[PBE] TaNbCo6 (P4/mmm), +5.4% shear strain between [110] and [001]: average DOS within approximately ±0.2 eV of the Fermi level = 1.031 states/eV per atom, energy relative to the unstrained structure = 18.17 meV/atom, τ = 8.979 GPa
[PET-OMat-S (machine-learned potential)] Cd5S3SeTe (R3m): formation energy = -0.6 eV/atom